Calculations on the gas-phase DEA reaction Nb(O)H3 + e⁻ → Nb(O)H2 + H⁻ with CCSD(T)//ωB97X-D3(BJ) (remark: not checked against measurements; some of this molecule's thresholds have a large triples correction) yield a thermochemical threshold E_th(0 K) of 2.23 eV. With ωB97M-V//ωB97X-D3(BJ), we obtain for gaseous SbMe(NCO) (name: (isocyanato)(methyl)antimony) (remark: not checked against measurements) an adiabatic ionization energy (AIE) of 7.76 eV. Calculations on an O atom (bonded to 3 In; 3.12 Å from the defect) at interstitial H (charge -1; as a hydroxyl; nearest metals Ga at 2.4 Å, In at 2.6 Å, Ga at 2.7 Å, Zn at 2.8 Å and In at 3.3 Å) in non-crystalline InGaZnO4 with DFT (r2SCAN) (remark: such values missed their lab check; a learned potential made the glass; it may ionize in a larger cell; metals trap two of the electrons, and in HSE06 such forms are almost never as stable as charge +1) yield an electric quadrupole coupling constant C_Q of the O-17 nucleus of 5.32 MHz and an electric-field-gradient (EFG) asymmetry η of 0.66. With r2SCAN on HSE06 geometries, we obtain for Ga on Si's site next to In on Si's site in diamond cubic Si (Fd-3m) (charge -1, spin 1/2, about C3v symmetry, nucleus: Ga with 3 Si at 2.36 to 2.37 Å and 1 In at 2.68 Å, part of the defect and with the most spin) (remark: the isotropic part lacks core polarization; in a test radical the isotropic part was over 25% off the all-electron value) an isotropic hf interaction constant a of ⁶⁹Ga of 5.70 MHz and an anisotropic part (A∥ − a_iso)/2 of the ⁶⁹Ga hyperfine interaction of 82.3 MHz.